Computed values

Ta2V3CN4 (P3m1) was studied in r2SCAN, where its D(E) averaged from about 0.2 eV below to about 0.2 eV above EF equals 0.345 states/eV per atom.